Calculated properties

Crystal	Space group	System	Theory	Remark	Result
α-quartz SiO2	P3221	Zr_Si–K_i, charge 0, spin 1/2, about C1 symmetry, nucleus: Zr with 4 O at 1.98 to 2.03 Å, part of the defect and with the most spin	HSE06 hybrid DFT	hardly checked against measurements for such a metal; this charge is never the stable one; much of the isotropic part may be the PAW potential's error; the isotropic part is numerically unsure by about 3 MHz; the orbital term is left out, and may be large; the isotropic part lacks core polarization	isotropic ⁹¹Zr hyperfine coupling a -355 MHz
freestanding polar orthorhombic (Pmn2_1) HfO2 (011) slab with 5 cation layers	-	indexed on a 3.4 × 5.1 × 3.8 Å cell, at -1.5% biaxial strain, bare, faces named by its polarization as cut	r2SCAN+rVV10	not checked against measurements; the film left that phase as it relaxed, and what it became depends on the search	mean bond length of O bound to 2 cations (at the polarization's negative face) 1.97 Å; mean Bader charge of O bound to 2 cations (at the polarization's negative face) -1.22 e; mean bond length of O bound to 3 cations (at the polarization's negative face) 2.12 Å; mean Bader charge of O bound to 3 cations (at the polarization's negative face) -1.33 e; mean bond length of O bound to 4 cations (at the polarization's negative face) 2.18 Å; mean Bader charge of O bound to 4 cations (at the polarization's negative face) -1.35 e
diamond-cubic Ge	-	Y_Ge, at the measured lattice, charge 0, spin 1/2, about C3v symmetry, nucleus: Ge with 3 Ge at 2.51 to 2.52 Å and 1 Y at 3.58 Å, with the most spin	r2SCAN on HSE06 geometries	this charge is never the stable one; probably depends on the cell's size; sensitive to the k-mesh; the isotropic part lacks core polarization	isotropic ⁷³Ge hyperfine coupling a -193 MHz; axial ⁷³Ge hyperfine coupling b (A∥ = a + 2b) -6.30 MHz
diamond cubic Si	Fd-3m	Au_Si–O_i, total spin moment of 1 μB in the 0 charge state and 0 μB in the -1 charge state	DD-r2SCAN	such values missed their lab check	relaxation energy (charge 0, from the geometry of charge -1) 0.12 eV; Huang Rhys factor (charge 0, from the geometry of charge -1) 6.6; effective phonon energy (charge 0, along the 0/-1 configuration coordinate) 19 meV; relaxation energy (charge -1, from the geometry of charge 0) 0.12 eV; Huang Rhys factor (charge -1, from the geometry of charge 0) 6.5; effective phonon energy (charge -1, along the 0/-1 configuration coordinate) 18 meV
reaction MoHCp(CO)3* + O* → MoH(cyclo[CCHCHCHCH])(CO)3* + OH* on Mo(110) precovered with 11.4 O per nm²	-	simulation cell of 1.75 nm² in the surface plane	harmonic transition-state theory on RPBE//rev-vdW-DF2	a bond is so stretched that an adsorbate may be little more than its pieces; it may split as it lands; the layer rearranges into a lower form than its reference; the layer has a lower arrangement that the search missed; the barrier may be far too high, as the path may not begin at the reactant's lowest pose; the layer rearranges into a higher form than its reference, and a lower one may exist; may be too fast, as any rise to the separated fragments isn't counted	log10 of the forward rate constant in s⁻¹ (200 °C, per site at unit coverages) -16.2; log10 of the forward rate constant in s⁻¹ (300 °C, per site at unit coverages) -11.2; log10 of the forward rate constant in s⁻¹ (400 °C, per site at unit coverages) -7.7
(010)-oriented β-Ga2O3 with a hydroxylated surface, 5.8 terminal and 5.8 bridge-bonded OH per nm²	-	reaction O-H* + Ga(NEt2)3 → O-Ga(NEt2)2* + HNEt2 (first ligand exchange), 1.37 nm² slab cell	r2SCAN+rVV10	-	zero-point correction to the activation barrier (from the adsorbed state) -0.07 eV; zero-point correction to the transition-state energy (relative to the separated reactants) -0.08 eV; zero-point correction to the adsorption energy before reaction 0.00 eV
RuSi	Pm-3m	sheared along [001] on the (110) plane with hydrostatic pressure held at 4 GPa, remaining stresses relaxed, stress and strain referenced to the hydrostatically compressed crystal	r2SCAN meta-GGA	past the first instability in r2SCAN	strain enthalpy (at 14% shear strain) 72.9 meV/atom; strain enthalpy (at 17.5% shear strain) 112.7 meV/atom; strain enthalpy (at 21% shear strain) 157.2 meV/atom; strain enthalpy (at 24.5% shear strain) 203.7 meV/atom; strain enthalpy (at 28% shear strain) 250.9 meV/atom; strain enthalpy (at 31.5% shear strain) 297.8 meV/atom
AbA–BcB–AbA–CaC–AbA–BcB-stacked 6-layer WS2 slab	-	stacking order: bottom → top, anions: uppercase	HSE06-D3(BJ) on r2SCAN+rVV10 geometries	not checked against measurements	electrostatic potential step (vacuum above minus below) -46.8 mV; out-of-plane 2D polarization (positive upward) -0.414 pC/m
reaction Al(CH3CH(CH2)CH3)2(iPr-amd)* → Al(CH3CH(CH2)CH3)2* + iPr-amd* on Al-terminated Ni2Al3(10-11)	-	iPr-amd: N,N'-diisopropylacetamidinate	RPBE//rev-vdW-DF2	this method puts whole depositions too far uphill	reaction energy (each species adsorbed separately) -1.38 eV
wurtzite AlN	P63mc	Be_Al–Mg_Al, charge -1, spin 1/2, about Cs symmetry, nucleus: Al with 4 N at 1.87 to 1.90 Å, 1.9 Å from the atom with the most spin, mean of 2 alike	r2SCAN on HSE06 geometries	the isotropic part lacks core polarization	isotropic ²⁷Al hyperfine coupling a -24.6 MHz; axial ²⁷Al hyperfine coupling b (A∥ = a + 2b) 0.58 MHz
reaction Ru(C2H5)Cp(CO)2* → Ru(C2H5)(CO)2* + (Cp)* on Ru(10-15) precovered with 11.8 H per nm²	-	simulation cell of 1.69 nm² in the surface plane	harmonic transition-state theory on RPBE//rev-vdW-DF2	the barrier may be too high, as the path starts above the reactants' lowest state; DFT didn't follow the whole path; may be too fast, as any rise to the separated fragments isn't counted	log10 of the reaction probability per collision from the gas (300 °C, if the layer doesn't block it) -23.1
SiC	P63mc	cleavage along the (01-12) plane, 4H polytype, a corrugated cut whose sides interlock by 0.10 Å, with C outermost on one side and Si on the other	r2SCAN meta-GGA	-	density of broken bonds 17.1 per nm²; longitudinal elastic stiffness along the plane's normal 485 GPa